We ran PBEsol on the (11-20) surface of KIrS2 [R-3m, #166] (3.7-Å-thick slab) and found that its electron work function is 3.40 eV.

When Ag4TiSiTe6 [Cm] is calculated with r²SCAN (remark: doubtful: the gap is so narrow that the bands may be inverted), the harmonic mean of the directional hole effective masses is 0.451 m0.

We ran PBEsol on La3Zn2Ga [Cmmm, #65] and found that its atomic volume is 25.3 Å3/atom.

When the (10-11) surface of Mg3ZnAl3 [P63/m, #176] (7.7-Å-thick slab) is calculated with vdW-DF2, the electron work function is 4.17 eV.

When a neutral Au vacancy in AuAlS2 [R-3m] (64-atom cell, from the pure elements) is calculated with PET-OMAD-S (machine-learned potential), the E_f is 0.46 eV.

When a substitutional S impurity at the O site (S_O) (6-fold site) in Fr3MnO4 [Imm2, #44] (1 out of 16) is calculated with PBE0-1/3, the calculated largest energy gap near the Fermi level is 4.465 eV, the calculated energy gap between occupied and unoccupied states is 4.465 eV, the total magnetization of the cell is 8 Bohr magnetons and the highest spin moment of any atom is 1.750 Bohr magnetons.

We ran LDA+U on a neutral Al antisite on the Zn site (Al_Zn) in Zn2CrAl3O8 [R-3m, #166] (supercell size: 28 atoms) and found that its total magnetization of the cell is 6.969 Bohr magnetons and its highest spin moment of any atom is 3.527 Bohr magnetons.

When Ca4Pt2Pd [R-3m, #166] is calculated with r²SCAN, the cell parameter a is 4.913 Å, the unit-cell parameter c is 23.97 Å, the crystal density is 6.529 g/cc, the avg. NN distance r_NN is 2.999 Å and the mean nearest-neighbour (NN) distance of calcium for a coordination number of 5 is 3.007 Å.

When P substituting for Te (site 2 of 4) in WMo2Se2Te4 [P3m1] (1 in 28) is calculated with rVV10, the calculated largest energy gap near the Fermi level is 0.324 eV and the calculated energy gap between occupied and unoccupied states is 0.095 eV.

When a (110)-cut slab of KNa2P (thickness ≈ 8 Å, indices referred to the ordered cell) is calculated with r²SCAN, the calculated lowest direct bandgap is 0.448 eV.

When TaCoSi [Pnma, #62] is calculated with r2SCAN+SOC, the density of states within about 0.4 eV of the Fermi energy is 0.394 states/eV per atom.

We ran r²SCAN on Cs4Fe4TeI15 [P1] (remark: not the ground state) and found that its calculated largest energy gap near the Fermi level is 0.594 eV and its calculated energy gap between occupied and unoccupied states is 0.594 eV.